Simulation summary

formula & case & functional & remark & thermodynamic charge-state transition energy (+1/0) measured from the valence band top of 4H-SiC [eV] & thermodynamic charge-state transition energy (0/-1) measured from the valence band top of 4H-SiC [eV] \\
\hline
B on Si's site near the interface of SiO2 on the polar faces of 4H-SiC & 1.5 Å into the 4H-SiC from interface 2, the C face, (000-1), of 4H-SiC against SiO2, at a site bonded to 4 C & HISS & one site in one model; the same calculation in HSE06 missed its lab check & 0.85 & 1.36 \\